First-principles data

1. the gas-phase reaction [Ga(OEt)]2 → 2 Ga(OEt): a collision-limit estimate on PBE0-D3(BJ) (remark: not checked against measurements) upper limit of log10 k∞ (k∞ in s⁻¹) at 200 °C 5.8, upper limit of log10 k∞ (k∞ in s⁻¹) at 300 °C 8.1, upper limit of log10 k∞ (k∞ in s⁻¹) at 400 °C 9.7
2. gas-phase reaction LaCp2Ph → LaCp2 + Ph: a collision-limit estimate on ωB97M(2)//PBE0-D3(BJ) (remark: not checked against measurements) upper limit of log10 k∞ (k∞ in s⁻¹) at 200 °C -18.4, upper limit of log10 k∞ (k∞ in s⁻¹) at 300 °C -12.0, upper limit of log10 k∞ (k∞ in s⁻¹) at 400 °C -7.4